crystal & symmetry & case & theory & remark & result \\
\hline
monoclinic lithium indium molybdate & C2/c & - & DFT-HSE06 & - & high-frequency dielectric constant 4.35; refractive index n 2.09; birefringence magnitude 0.114; optical reflectivity at photon energies below E_g 0.124; electronic polarizability 17.3 Å³ per formula unit \\
SrFe4Sb12 & Im-3 & - & DFT-r2SCAN & without LO-TO splitting & ω_max(Γ) 258 1/cm \\
orthorhombic Ca3Al2As4 & Pnnm & 600 K & DFT-r2SCAN & - & frequency ω at which the normalized cumulative κ_L reaches 50% 61 1/cm; frequency ω at which the normalized cumulative κ_L reaches 90% 159 1/cm \\
rhombohedral AuGaO2 & R-3m & - & r²SCAN+SOC & The undoped crystal's own electrons and holes change the coefficient by 10 μV/K or more up to 10¹⁸ per cm³ at 300 K, up to 10²⁰ at 600 K and up to 10²⁰ at 900 K, and the second set's often at heavier doping and lower temperature too. Those values hang on the gap, and on giving electrons and holes the same relaxation time. r2SCAN usually makes a gap too narrow. HSE06 gives these bands a gap of 0.94 eV & intrinsic electron or hole concentration at 300 K 5.8e+17 cm^-3; intrinsic electron or hole concentration at 600 K 1e+19 cm^-3; intrinsic electron or hole concentration at 900 K 3.7e+19 cm^-3 \\
monoclinic Cu2HgGeSe2S2 & C2 & - & DFT-r2SCAN & - & Cu-projected mean phonon frequency 114 1/cm; Hg-projected mean phonon frequency 58 1/cm; Ge-projected mean phonon frequency 194 1/cm; Se-projected mean phonon frequency 155 1/cm; S-projected mean phonon frequency 261 1/cm \\
TbPtSb & F-43m & - & DFT-HSE06 & - & high-frequency dielectric constant 15.7; refractive index n 3.97; birefringence magnitude 0.000; optical reflectivity at photon energies below E_g 0.357; electronic polarizability 14.2 Å³ per formula unit \\
Ca2V2O7 & P-1 & - & DFT-r2SCAN & - & Raman shift Δν̃ of the most intense peak 945 1/cm; area % of the strongest Raman peak 17; Raman scattering efficiency S of the strongest mode 190 ×10⁻⁹ per cm per sr; summed Raman efficiency ΣS_i (all peaks) 1100 ×10⁻⁹ per cm per sr; Tr(ε_∞)/3 3.78 \\
tetragonal Ag2(NH3)4SO4 & P-42_1c & - & r²SCAN+rVV10 and r²SCAN & signs depend on the cell's orientation & piezoelectric constant e14 0.03 C/m²; piezoelectric constant e36 0.04 C/m² \\